DFT results

1. (1 0 0) TaPt₄ surface (I4/m), 12.5-Å-thick slab: DFT (r2SCAN) surface energy 2.32 J/m²
2. Ti₁₀Sn₇ (P3̄1m), substitutional scandium on the titanium site (Sc_Ti) (14-fold site), substitution level 1/20: r2SCAN+SOC density of states within about 0.4 eV of the Fermi level 0.830 states/eV per atom
3. (0 1 0) orthorhombic BaVS₃ surface, 5.7-Å-thick slab: PBEsol+DMFT computed band gap 0.00 eV
4. HfNi2Si2 (I4/mmm), Ca substituting for Hf, 1 in 5: hybrid DFT (HSE06) density of states within about 0.4 eV of the Fermi level 0.380 states/eV per atom
5. (0 0 1) Ti₂BN surface (Cmcm), 9.0-Å-thick slab: TASK work function 2.61 eV
6. FeCoNi₄S₈ (I4̄m2), substitutional nitrogen on the sulfur site (N_S) (next to 1 Co and 3 Ni), substitution level 1/16: DFT (LDA) density of states within about 0.4 eV of the Fermi level 0.551 states/eV per atom
7. VMoAs4 (Cm), P substituting for As (next to 3 As, 2 Mo and 1 V), 1 in 24: r2SCAN+rVV10+SOC density of states within about 0.4 eV of the Fermi level 0.424 states/eV per atom
8. Fe₄RhNi₃ (Pmma), neutral nickel vacancy (V_Ni) (site 2 of 3), 32-atom simulation cell: DFT (r2SCAN) density of states within about 0.4 eV of the Fermi level 0.725 states/eV per atom, spin polarisation near the Fermi level -60.60 %, net spin moment of the cell 59.11 μB, largest spin moment on one atom 3.184 μB
9. Ca3Ni2Ga3 (P-1), neutral Ga-on-Ni antisite, 32-atom cell, from the pure elements: hybrid DFT (HSE06) (remark: doubtful: it includes the strain energy of another functional's geometry) defect formation energy 0.19 eV
10. CoNiGe (P-62m), (10-10) surface, 17.1 Å film: PET-OMat-S (machine-learned potential) surface energy 1.77 J/m²
11. (1 0 0) Zn₄O₃S surface (I4̄2m), 7.2-Å-thick slab: DFT (PBEsol) surface energy 1.60 J/m²
12. Zn₃Ta₂O₈ (C2/c): r2SCAN+rVV10 energy of formation -2.47 eV per atom
13. (1 0 0) SnGe₃ surface (P2/m), slab thickness 20.5 Å, H-passivated: r2SCAN+rVV10 density of states within about 0.2 eV of the Fermi level 0.017 states/eV per atom
14. (101̄0) Cu₂Sb₃ surface (R3̄c), 8.1-Å-thick slab: hybrid DFT (HSE06) (remark: doubtful: it includes the strain energy of another functional's geometry) surface energy 0.44 J/m²
15. GaAl6As7 (R3), Se substituting for As (site 1 of 3), 1 in 28: hybrid DFT (HSE06) computed widest gap near the Fermi level 2.023 eV, computed gap between filled and empty levels 0.000 eV
16. ErIr₂Si₂ (I4/mmm), neutral erbium vacancy (V_Er), 25-atom simulation cell: HSE12s spin polarisation near the Fermi level 0.39 %, net spin moment of the cell 12.2 μB, largest spin moment on one atom 3.038 μB